Simulation summary

Y2Rh3Ga9 intermetallic (Cmcm); r2SCAN meta-GGA; rigidity modulus: 72 GPa; Young's modulus E: 181 GPa
ZnSbO3 (R3); r2SCAN meta-GGA; rigidity modulus: 33 GPa; Young's modulus E: 90 GPa
clinopyroxene LiGe2VO6; r2SCAN meta-GGA; rigidity modulus: 60 GPa; Young's modulus E: 151 GPa
pyrochlore iridate Y2Ir2O7; r2SCAN meta-GGA; rigidity modulus: 94 GPa; Young's modulus E: 247 GPa
Ba2CaRh intermetallic (C2/m); r2SCAN+rVV10; rigidity modulus: 6 GPa; Young's modulus E: 17 GPa
LaAu3In4 intermetallic (P4/mmm); DFT (PBEsol); rigidity modulus: 23 GPa; Young's modulus E: 64 GPa
antiperovskite Sc3InN; r2SCAN meta-GGA; rigidity modulus: 89 GPa; Young's modulus E: 212 GPa
Sc4ZnGa3 (Amm2); r2SCAN meta-GGA; rigidity modulus: 48 GPa; Young's modulus E: 120 GPa
La3RhPd intermetallic (P21/c); r2SCAN meta-GGA; rigidity modulus: 13 GPa; Young's modulus E: 35 GPa
Lu2HgO4 (P-3m1); r2SCAN meta-GGA; rigidity modulus: 20 GPa; Young's modulus E: 56 GPa
Al5Sb3Te3 (Cm); r2SCAN meta-GGA; rigidity modulus: 25 GPa; Young's modulus E: 62 GPa
Bi3Mo2SbO12 (P1); r2SCAN meta-GGA; rigidity modulus: 39 GPa; Young's modulus E: 92 GPa
La2Hf2O5S2 (I4/mmm); r2SCAN meta-GGA; rigidity modulus: 57 GPa; Young's modulus E: 150 GPa
Sc6WO12 (scandium tungsten oxide) (R-3); r2SCAN meta-GGA; rigidity modulus: 83 GPa; Young's modulus E: 217 GPa
Li2BaGeSe4 (I-42m); r2SCAN meta-GGA; rigidity modulus: 19 GPa; Young's modulus E: 49 GPa
CaZnS2 (calcium zinc sulfide) (Pmn21); r2SCAN+rVV10; rigidity modulus: 34 GPa; Young's modulus E: 86 GPa